r²SCAN+rVV10 predicts that GaN in the flat-layer P6_3/mmc-type hexagonal structure (planarity imposed), with Sr on 12.5% and Ge on 12.5% of cation sites (zero external stress, random alloy modelled by one Ga$_{36}$Sr$_{6}$Ge$_{6}$N$_{48}$ SQS) (remark: not checked against measurements) has a lattice constant a of 3.427 Å and a lattice constant c of 4.776 Å.

DFT (LDA) predicts that the 8-formula-unit BaTiO$_{3}$ perovskite supercell with 6 Sr substituted for Ba and 6 Zr for Ti (Cc (No. 9), one stress-free SQS cell, pseudocubic setting with a ≤ b ≤ c) (remark: not checked against measurements) has a lattice constant a of 4.027 Å, a lattice constant b of 4.027 Å, a lattice constant c of 4.042 Å and a volume per formula unit of 65.57 Å³.